Q: What does LAK on r2SCAN geometries give for GaP:Si (F-43m, [Si] = 1.5×10²¹ cm⁻³, 6.25% of the Ga sublattice) (periodic array of neutral dopants, at the undoped r2SCAN lattice, no spin-orbit coupling) (remark: not checked against measurements)?
A: The band velocity relative to the undoped band's (corrected for the array's band folding, at the Fermi surface) is 0.98, the spectral weight kept by the unfolded band (at the Fermi surface) is 88 %, the share of the band on Si (at the Fermi surface) is 7.1 % and the share of the band on the replaced atom before doping (at the Fermi surface) is 3.8 %.

Task: estimate the PBEsol ΔSCF on r2SCAN+rVV10 geometries result for a surface Ga atom (bonded to 3 O, and to N of the adsorbate; level with the adsorbate-free surface's top heavy atom) beside intact adsorbed SiMe3(NMe2) on clean β-Ga2O3(010) slab (coverage 0.73 per nm²) (remark: its lab check passed, but had no case like this; the surface is metastable, as it has a lower form; its calibration, in a metal, may not carry over).
Answer: core-level Ga 2p3/2 binding energy (from the vacuum level of the adsorbate-free surface, calibrated to one measured line) 1122.76 eV

Q: What does HSE06 (relaxed in HSE06) give for amorphous indium tin zinc oxide (In:Sn:Zn = 3:1:2 in atomic ratio) with interstitial hydrogen (145-atom sample no. 2, Fermi level at the conduction band minimum, against ½H2) (remark: a learned potential made the glass; not checked against measurements; includes a lasting rearrangement of the glass)?
A: The formation energy at the most stable site (charge -1, as a hydroxyl beside two trapped electrons) is 0.08 eV.

Q: What does binary-encounter-Bethe (BEB) theory on Hartree-Fock orbitals with an ωB97M-V threshold give for gaseous IrCl2Br2 (name: dibromodichloroiridium) (remark: not checked against measurements; its ionization threshold is unsure; a ground state's spin is unsure)?
A: The electron-impact ionization rate coefficient (Maxwellian electrons, kT = 2 eV) is 3.8e-16 m³/s.

Q: What does HSE06 ΔSCF give for an O atom (bonded to 1 H at 0.97 Å, 1 Si at 1.70 Å and 1 Hf at 2.21 Å; bonded to the added H; 0.9 Å into the amorphous SiO2 from the interface) at interstitial H (charge +1; 1.7 Å into the amorphous SiO2 from the interface) in a stack of a-Hf0.5Zr0.5O2/a-SiO2 stack (remark: atoms' shifts narrowly missed their lab check; one small model of the interface)?
A: The core-level O 1s binding-energy shift (relative to the same atom without the defect) is 3.40 eV.

Task: estimate the HSE06 on r2SCAN geometries result for an O atom (bonded to 4 In; 2.90 Å from the defect) at an O vacancy holding one H (charge +1; as H on metal; the missing O was bonded to 3 In and 1 Zn; nearest metals In at 2.2 Å, In at 2.3 Å, Zn at 2.5 Å, In at 2.6 Å and Ga at 3.3 Å) in amorphous In-Ga-Zn oxide (In:Ga:Zn = 4:1:1) (remark: such values missed their lab check; a learned potential made the glass).
Answer: quadrupole coupling C_Q of ¹⁷O -1.70 MHz

Task: estimate the DD-r2SCAN result for B_Si-Ga_Si in 4H-silicon carbide (in its lowest form at each charge) (remark: not checked against measurements).
Answer: transition level above valence band (0/-1) 0.63 eV, pressure coefficient of the transition level's height above the valence band (0/-1) -5 meV/GPa and pressure coefficient of the transition level's depth below the conduction band (0/-1) 8 meV/GPa

Task: estimate the r²SCAN result for a Zn atom (bonded to 6 O; 3.80 Å from the defect) at an O vacancy holding one H (charge +1; as H on metal; the missing O was bonded to 1 In and 3 Zn; nearest metals Zn at 2.0 Å, In at 2.2 Å, Zn at 2.3 Å, In at 3.0 Å and Zn at 3.1 Å) in indium zinc oxide (amorphous, 1 In per 1 Zn) (remark: such values missed their lab check; a learned potential made the glass; includes a lasting rearrangement of the glass).
Answer: quadrupole coupling C_Q of ⁶⁷Zn 8.9 MHz and field-gradient asymmetry η 0.58

Task: estimate the r2SCAN + dilute-defect thermodynamics with r2SCAN vibrations result for interstitial Ni in Ni2Si [Pnma] (Ni-Ni dumbbell on Ni's site, oriented about ⟨010⟩) (remark: not checked against measurements).
Answer: log10 of the equilibrium concentration per lattice site at 400 °C (stoichiometric crystal) -22.4, log10 of the equilibrium concentration per lattice site at 400 °C (0.2 at.% excess Ni) -21.0 and log10 of the equilibrium concentration per lattice site at 400 °C (0.2 at.% excess Si) -26.8

Task: estimate the LAK with a full core hole on r2SCAN geometries result for an O atom (neighbours Ga at 1.85 Å (which has 4 O), In at 2.06 Å (5 O), In at 2.14 Å (6 O)) in amorphous InGaZnO4 quenched at 270 K/ps (defect-free, quenched sample 5, 1 eV broadening, energy scale calibrated to ZnO's measured peak) (remark: such values missed their lab check; a learned potential made the glass).
Answer: onset of the O K-edge absorption (where the cross-section reaches 0.25 Mb) 531.89 eV, centroid of the O K-edge absorption (over 528 to 548 eV) 538.59 eV, peak energy of the O K-edge absorption (1st of 3 peaks) 533.4 eV, peak energy of the O K-edge absorption (2nd of 3 peaks) 540.1 eV and peak energy of the O K-edge absorption (3rd of 3 peaks) 545.3 eV

Task: estimate the rev-vdW-DF2 result for the reaction AlH(CH3)2* → Al(CH3)2* + H* on Al-terminated RuAl(100) precovered with 2.5 Me-amd per nm² (1.61 nm² cell, Me-amd: N,N'-dimethylacetamidinate) (remark: this method missed its lab check on clean surfaces' barriers; the clean surface's cell may differ in width).
Answer: energy of the transition state less that on the clean surface, both relative to the gas 0.14 eV

Task: estimate the ωB97M-V/C-PCM//B3LYP-D4 result for the aqueous cleavage of the Ge-Ge bond of Ge(OH)-Ge at a corner of a ten-atom cage cut from germanium and capped with H, as on a (111) face (a cluster model of germanium) by water (3 further explicit waters, in pure water, an alternative to the lowest path found, direct path with no adduct) (remark: this method missed its lab check; rough, as a constrained structure stands in for a saddle; ωB97M-V's barriers for Ge and SiGe are far above those from measured etch rates).
Answer: Gibbs energy barrier at 25 °C (largest rise from the reactants or any minimum reached first) 146.8 kJ/mol

Task: estimate the r²SCAN result for an O atom (bonded to 2 In and 1 Ga; 3.63 Å from the defect) at an O vacancy holding two H (charge 0; as two H on metals; the missing O was bonded to 1 In and 2 Ga; nearest metals Ga at 1.9 Å, Ga at 2.0 Å, In at 2.5 Å, In at 3.1 Å and In at 3.3 Å) in indium gallium oxide (amorphous, 2 In per 1 Ga) (remark: not checked against measurements; a learned potential made the glass; with the core hole its sign may differ).
Answer: initial-state O 1s binding-energy shift (relative to its element's mean in the defect-free film) 0.43 eV and initial-state O 1s binding-energy shift (relative to the same atom without the defect) 0.11 eV

Task: estimate the harmonic transition-state theory on optB88-vdW//rev-vdW-DF2 result for CH4* dissociation to CH3* + H* on the Al/Sc termination of Al3Sc(111), CH3-precovered at 8.6 nm⁻² (1.16 nm² cell) (remark: the same calculation in rev-vdW-DF2 missed its lab check on clean surfaces' barriers).
Answer: log10 of the forward rate constant in s⁻¹ (200 °C) -9.8, log10 of the forward rate constant in s⁻¹ (300 °C) -6.3, log10 of the forward rate constant in s⁻¹ (400 °C) -3.9, log10 of the backward rate constant in s⁻¹ (300 °C, per site at unit coverages) 3.8 and log10 of the reaction probability per collision from the gas (300 °C, if the layer doesn't block it) -17.3

Q: What does HSE06 ΔSCF on r2SCAN+rVV10 geometries give for a Cl atom (in Cl3Ti; bonded to Ti) of the adsorbed product of the step TiCl4 → TiCl3* + Cl* on bare AlN(10-10) surface (coverage 1.08 per nm²) (remark: its lab check passed, but had no case like this; the product may have lower forms)?
A: The core-level Cl 2p3/2 binding energy (from the vacuum level of the adsorbate-free surface, calibrated to one measured line) is 202.94 eV.

Q: What does r2SCAN+rVV10 give for an F atom (in F5W; bonded to W, and to Hf of the surface) of reacted WF6 (split into F5H2NW (with NH2 from the slab, on Hf and O) and F (on Hf)) on aminated monoclinic HfO2(001), with 3.8 bridging NH2 and 3.8 bridging OH per nm² (coverage 0.95 per nm²) (remark: the surface is metastable, as it has a lower form; other products may be lower)?
A: The bond length F-W is 2.10 Å, the bond length F-Hf (to the surface) is 2.18 Å and the height above the adsorbate-free surface's top heavy atom is 0.9 Å.

Q: What does r2SCAN+rVV10//rev-vdW-DF2 give for Ni(tmeda)Cl2 adsorbed on Al/Ni-terminated NiAl(110) precovered with 21.9 Ni per nm² (1.64 nm² cell, tmeda: tetramethylethylenediamine) (remark: the same calculation in rev-vdW-DF2 missed its lab check on clean surfaces; may include the slab's own magnetism; the program warned about an electronic state; an adsorbed state may be short-lived; may be bound too weakly, as this method favours another spin)?
A: The adsorption energy (negative if bound) is -2.43 eV and the change in adsorption energy from the clean surface (positive if weaker) is -0.99 eV.

Task: estimate the PBEsol result for the band of the bend of GeH bonded to three Si (2 modes per cell) at the reacting site before the step Cl* + H* → HCl(g) (at two neighbouring top atoms (Ge-Cl and Ge-H)) on otherwise H-covered Si(111) (1.2 nm² cell).
Answer: harmonic wavenumber (intensity-weighted mean) 546 cm-1

Q: What does ωB97M-V//r2SCAN+rVV10 give for Pt(MeCp)Me3 adsorbed on hydroxylated wurtzite ZnO(0001), with 5.6 bridging OH per nm² (coverage 0.92 per nm², intact) (remark: not checked against measurements; partly dissociated, with a bond stretched by over 18%; the slab has an unscreened polarization field; a bond of the surface opens)?
A: The adsorption energy (negative if bound) is -1.36 eV.

Task: estimate the r2SCAN ΔSCF on HSE06 geometries result for an O atom (bonded to 1 Ga at 1.84 Å, 1 Zn at 1.99 Å and 1 In at 2.15 Å; 2.0 Å from the defect's centre; 1.9 Å into the amorphous InGaZn4O7 from the interface) at a Zn vacancy with added H (charge -1; 1.4 Å into the amorphous InGaZn4O7 from the interface) in a stack of a-HfO2/a-InGaZn4O7 stack (remark: atoms' shifts narrowly missed their lab check; one small model of the interface; includes a wider rearrangement of the stack; the passivant doesn't stay bonded at the defect).
Answer: core-level O 1s binding-energy shift (relative to the mean line inside the amorphous InGaZn4O7 without the defect) -0.08 eV

Q: What does HSE06-D3(BJ)//r2SCAN+rVV10 give for a neutral Te atom on Si's site in biaxially strained (−3.0%) clean Si(001)-(2×1) (2.22 nm² cell) (remark: r2SCAN+rVV10 missed its lab check; its electronic state is in doubt; may include the trapping of the dopant's carrier)?
A: The segregation energy from the ninth atomic layer to the second atomic layer (negative if favourable) is -1.68 eV, the segregation energy from the ninth atomic layer to the third atomic layer (between the dimer rows) (negative if favourable) is -0.83 eV, the segregation energy from the ninth atomic layer to the fourth atomic layer (between the dimer rows) (negative if favourable) is -0.57 eV and the segregation energy from the ninth atomic layer to the sixth atomic layer (negative if favourable) is -0.24 eV.

Task: estimate the r²SCAN result for F_O-Si_Hf in tetragonal HfSiO4 (hafnium silicate) [I41/amd, no. 141] (in its lowest form at each charge) (remark: not checked against measurements).
Answer: relaxation volume (charge -1, Fermi level at the valence band top) 8.8 Å³, relaxation volume (charge -1, Fermi level at the conduction band bottom) 4.9 Å³, slope of the formation energy with tensile biaxial strain in the (001) plane (charge -1, Fermi level at the valence band top) -141 meV/%, slope of the formation energy with tensile strain under uniaxial stress along [100] (charge -1, Fermi level at the valence band top, minimum over orientations) -73 meV/% and slope of the formation energy with tensile strain under uniaxial stress along [100] (charge -1, Fermi level at the valence band top, maximum over orientations) -61 meV/%

Task: estimate the r2SCAN with HSE06 band edges result for a C_La center in rhombohedral lanthanum aluminate (remark: r2SCAN misplaces the host's 4f levels; the host's gap may be too narrow; this method missed its lab check).
Answer: transition level above valence band (+1/-1) 3.01 eV, transition level below conduction band (+1/-1) 2.31 eV, transition level above valence band (-1/-2) 4.23 eV and transition level below conduction band (-1/-2) 1.09 eV

Task: estimate the RPBE on r2SCAN geometries result for Sn on Ru's site in amorphous Ru50Zr50 (mean over sites) (remark: not checked against measurements; a learned potential made the glass; sites were chosen for an easy hop of the host's atom).
Answer: barrier to hop into a neighbouring Ru vacancy 0.82 eV

Q: What does r2SCAN+rVV10 give for BCl3/(2×2)-O/Pt(111) with a quarter monolayer of fcc-site O (coverage 0.94 per nm², intact) (remark: partly dissociated, with a bond stretched by over 18%; a bond of the surface opens)?
A: The net Bader charge on the adsorbate is 0.55 e and the work function change on adsorption is 0.44 eV.

Task: estimate the HISS result for interstitial Si near the interface of SiO2 on Si3N4 (2.4 Å into the amorphous Si3N4 from interface 1, bonded to 2 N + 1 O + 1 Si at charge +2, bonded to 2 N + 1 Si at charge -2, Fermi level at the VBM of amorphous Si3N4, against Si) (remark: one site in one model; includes a wider rearrangement of the stack; not checked against measurements).
Answer: formation energy (charge +1) -0.30 eV

Task: estimate the RPBE//rev-vdW-DF2 result for NO on CO-precovered Ru(0001) (9.8 CO/nm²) (1.02 nm² cell) (remark: the same calculation in rev-vdW-DF2 missed its lab check on clean surfaces).
Answer: adsorption energy (negative if bound) -1.57 eV and change in adsorption energy from the clean surface (positive if weaker) 0.61 eV

Q: What does r2SCAN with semicore states give for a Ga atom (bonded to 4 O at 1.83 to 1.90 Å) in amorphous In-Ga-Zn oxide (In:Ga:Zn = 1:3:2) (defect-free, quenched sample 6) (remark: such values missed their lab check; a learned potential made the glass)?
A: The quadrupole coupling C_Q of ⁷¹Ga is 13.4 MHz.

Task: estimate the G0W0@ωB97X-D3(BJ)//ωB97X-D3(BJ) result for gaseous Ru(Me-amd)(CO) (name: carbonyl(N,N'-dimethylacetamidinato)ruthenium) (remark: not checked against measurements).
Answer: binding energy of occupied level 25 (counted from the highest, with levels of like energy grouped) 22.9 eV, binding energy of occupied level 26 (counted from the highest, with levels of like energy grouped) 23.8 eV, binding energy of occupied level 27 (counted from the highest, with levels of like energy grouped) 26.4 eV, binding energy of occupied level 28 (counted from the highest, with levels of like energy grouped) 29.0 eV and binding energy of occupied level 29 (counted from the highest, with levels of like energy grouped) 33.1 eV

Q: What does PBEsol give for adsorbed atomic Si on the (111) surface of Cu [Fm-3m] (unreconstructed, with the B step (close-packed, with a triangular microfacet), on the vicinal (332) surface with terraces 11.7 Å wide, one Si per 7.6 Å of step, with Si at the step, bonded to 1 Cu of the step's foot, 2 Cu of the step's edge and 2 Cu of the terrace) (remark: converged only to about 0.04 eV)?
A: The change in the work function from the clean surface's is 0.15 eV.

Q: What does ωB97M-V/SMD//B3LYP-D4 give for the first TS of Si-N bond scission by H3PO4 in aqueous solution (SiF3-N(SiH3)2 cluster model of silicon nitride) (4 further explicit waters, etchant at 1 mol/L, associative path; at this point: Si-O forms)?
A: The Si-N Wiberg bond order (bond to the leaving group) is 0.81, the intrinsic atomic orbital charge on the central Si is 2.02 e, the intrinsic atomic orbital charge on the leaving N is -1.34 e and the Si-O Wiberg bond order (forming bond) is 0.15.

Q: What does r2SCAN+rVV10//rev-vdW-DF2 give for the reaction Ir(cod)(Cp)* → Ir(cyclo[CCH2CH2CHCHCH2CH2CH])(Cp)* + H* on Ir(211) precovered with 7.7 NH per nm² (1.82 nm² cell, cod: 1,5-cyclooctadiene) (remark: the same calculation in rev-vdW-DF2 missed its lab check on clean surfaces' barriers; an adsorbate's ring lies on the surface, and has nearly left its metal)?
A: The activation barrier from the adsorbed reactant is 1.29 eV.